First-principles data

With r2SCAN on HSE06 geometries, we obtain for the H-Mn pair (H_i–Mn_Ga) in wurtzite gallium nitride (charge 0, spin 5/2, about C3v symmetry, nucleus: Mn with 1 H at 1.90 Å and 4 N at 2.00 to 2.46 Å, part of the defect and with the most spin) (remark: transition-metal guests' couplings missed their lab check; the orbital term is left out, and may be large) an isotropic ⁵⁵Mn hyperfine coupling a of 21.0 MHz and an axial ⁵⁵Mn hyperfine coupling b (A∥ = a + 2b) of -5.16 MHz.